Simulation summary

Sc replacing As (ScAs) (6-fold site) in As2Se3 [C2/m, No. 12] (on 1 of 12 sublattice sites) was studied in rVV10, where its ΔE_sub equals -3.9 eV. Within MACE-MPA-0 (machine-learned potential), vanadium replacing Ge in GeAs2Te4 [R-3m, No. 166] (on 1 of 4 sublattice sites) (remark: doubtful: it includes the strain energy of another functional's geometry) is found to have a ΔE_sub of 0.2 eV. Within SevenNet-0 (machine-learned potential), Zn substituting for Ni (6-fold site) in Ti4Ni7Ge6 [Im-3m] (1 in 14) is found to have a ΔE_sub of 1.1 eV. Mg replacing Cu (MgCu) (site 1 of 2) in Cu2ZnSnO4 [Pmm2, No. 25] (on 1 of 8 sublattice sites) was studied in SevenNet-l3i5 (machine-learned potential) (remark: doubtful: it includes the strain energy of another functional's geometry), where its ΔE_sub equals -3.6 eV. Sr replacing La (SrLa) in MgLa2GeO6 [R-3, No. 148] (on 1 of 6 sublattice sites) was studied in PET-OMat-S (machine-learned potential), where its ΔE_sub equals 3.0 eV. Within r²SCAN, Co substituting for Ni in TbNiBC [P4/nmm] (1 in 8) (remark: doubtful: it includes the strain energy of another functional's geometry) is found to have a ΔE_sub of 0.4 eV. Within r2SCAN+D3(BJ), F substituting for O (6-fold site) in Cs2CaCd2O4 [C2/m] (1 in 12) is found to have a ΔE_sub of -1.1 eV. Hf replacing Sc (HfSc) in ScZrRuIn [P4mm, No. 99] (on 1 of 8 sublattice sites) was studied in BEEF-vdW (remark: doubtful: it includes the strain energy of another functional's geometry), where its ΔE_sub equals 0.5 eV.